Computed values

compound	system	method	remark	log10 of the rate constant of molecular desorption in s⁻¹ (150 °C)
a-SiO₂ with a surface OH coverage of 4.1 per nm²	methoxo(methyl)bis(methylcyclopentadienyl)hafnium adsorbed on a full inhibitor layer of (dimethylamino)trimethylsilane (bound by SiMe3(NMe2) + H* → SiC3H9* + C2H7N; 2.8 per nm²), lateral cell area: 1.45 nm²	transition-state theory on rev-vdW-DF2//r2SCAN+rVV10	not checked against measurements; one patch of a glass that a learned potential made; the slab has a lower form; with estimated vibrations	12.6